Simulation summary

Al2HfO5 in Cmcm by r2SCAN0 -> calculated smallest direct gap 8.08 eV, ρ 5.96 g cm⁻³, formation energy ΔE$_{cp}$ relative to the most competing phases 108 meV per atom